DFT results

## fluorinated α-Al2O3(0001) with 10.2 F/nm², ligand transfer F* + Hhfac → hfac* + HF, which hands hfac to a top Al atom (originally bonded to 2 O and 2 F), surface area of 1.37 nm² per cell
r2SCAN+rVV10 results
remark: the starting site has a lower form
product-state length of the new O-Al bond: 1.81 angstrom